First-principles data

Task: estimate the r²SCAN result for Dy2 Ge2 Mg1 (P4/mbm).
Answer: energy of formation -0.88 eV per atom

Task: estimate the r²SCAN result for As1 Cu1 Ho1 O1 (P4/nmm).
Answer: width of the clear window above the lowest plasmon 0.38 eV, width of the hyperbolic range of photon energy 0.55 eV, chroma C* 12, lightness L* 49, redness a* -10 and yellowness b* -7

Task: estimate the r²SCAN result for the (111) surface plane of O12 Y4 Zr3 (P-1).
Answer: surface energy 0.99 J/m²

Task: estimate the r2SCAN+rVV10 result for the (012) surface plane of ordered Bi2Se1.5S1.5 (Pmc21).
Answer: surface energy 0.40 J/m²

Q: What does r2SCAN+rVV10 give for the (310) surface plane of Hf2 Li1 S4 (Fd-3m)?
A: The surface energy is 0.88 J/m².

Q: What does r2SCANh give for TiGeO3 (R-3)?
A: The static permittivity is 26.7.

Q: What does r²SCAN give for Cd2 Mg4 S5 Se1 (P3m1)?
A: The calculated band gap is 1.98 eV.

Task: estimate the AMSET without the carriers' screening of phonons (r2SCAN's bands fitted to HSE06's, with spin-orbit coupling) result for Cu1 Hf1 Se3 Tl1 (Cmcm) (temperature: 600, bands: hse06, carriers: electrons, doping: 19).
Answer: Seebeck coefficient with 10¹⁹ electrons per cm³ at 600 K by AMSET -510 μV/K, peak power factor with electrons at 600 K by AMSET 20.2 μW/(cm K²), peak power factor with electrons at 600 K by AMSET along the best axis 54.8 μW/(cm K²), ratio of the best axis's peak power factor with electrons at 600 K by AMSET to the worst axis's at that doping 32.2 and peak figure of merit with electrons at 600 K for an assumed lattice 0.79

Task: estimate the r²SCAN result for Sb2 Zn1 (Pbca).
Answer: net moment 0.00 μB per atom

Q: What does r2SCAN, from the Fermi surface give for In3Se4 (R-3m)?
A: The mean plasma frequency in r2SCAN is 3.35 eV.

Q: What does r²SCAN give for the (130) surface plane of CrB-type manganese monoboride?
A: The surface energy is 3.01 J/m².

Experiment gives CdTe (F-43m) a thermal conductivity of 0.06 W/(cm K) (300 K).
Task: estimate the Boltzmann equation in r2SCAN result for hexagonal cadmium telluride (temperature: 300).
Answer: mean lattice thermal conductivity at 300 K by the Boltzmann equation in r2SCAN 4.77 W/(m K), lattice thermal conductivity in its worst direction at 300 K by the Boltzmann equation in r2SCAN 4.61 W/(m K), ratio of the best direction's lattice thermal conductivity to the worst's at 300 K by the Boltzmann equation in r2SCAN 1.10, mean width of the phonons, as a share of their frequency, at 300 K by the Boltzmann equation in r2SCAN 2.64 % and share of the lattice thermal conductivity that is tunnelling between modes at 300 K by the Boltzmann equation in r2SCAN 1.07 %

Task: estimate the r2SCAN+rVV10 result for La2 Os3 Ru1 (R-3m).
Answer: density 13.83 g/cm³, energy above competing phases 94 meV/atom, cohesive energy 6.88 eV/atom and states at Fermi level 1.08 per eV per atom

Task: estimate the r²SCAN result for B4 Ba1 Os2 Re2 (P-4).
Answer: shear modulus 105 GPa and Young's modulus 274 GPa

Q: What does r²SCAN give for CuAu-ordered copper indium telluride?
A: The net moment is 0.00 μB per atom.

Q: What does r2SCAN+rVV10 give for Bi4Se5S (C2/m)?
A: The net moment is 0.00 μB per atom.

Q: What does r2SCAN+rVV10 give for LaTh3Te4 (P4/mmm)?
A: The shear modulus is 53 GPa and the Young's modulus is 130 GPa.

Q: What does r2SCAN+rVV10 give for Sr3LaBi3 (Cc)?
A: The energy of formation is -1.20 eV per atom.

Task: estimate the r2SCAN+D4 result for the (0001) surface of PtGa2V2Te7 (P3m1) (another cut).
Answer: surface energy 0.15 J/m²

Task: estimate the r2SCAN+rVV10 result for ordered ZnTe0.5Se0.5 (P-4m2).
Answer: shear modulus 27 GPa and Young's modulus 70 GPa

Task: estimate the HSE result for Ga3Al5O12 (Cm).
Answer: calculated band gap 5.41 eV

Q: What does r2SCAN+rVV10 give for Bi1 Ru1 Ta1 (F-43m)?
A: The density is 13.36 g/cm³, the energy above competing phases is 229 meV/atom and the cohesive energy is 5.87 eV/atom.

Q: What does HSE give for Cu3 O19 Ta7 (P63/m)?
A: The calculated band gap is 2.47 eV.

Task: estimate the r²SCAN result for Ta2V3Ge (P63/mmc).
Answer: phonon-limited resistivity at 300 K along the best direction in r2SCAN 80.04 μΩ cm, ratio of the highest to the lowest resistivity by direction in r2SCAN 1.67, phonon-limited resistivity at 77 K by Ziman's formula in r2SCAN 15.70 μΩ cm, rise of the phonon-limited resistivity with temperature at 300 K in r2SCAN 0.370 % per K, Drude lifetime of the electrons at 300 K in r2SCAN 4.5 fs and plasma energy in r2SCAN 3.15 eV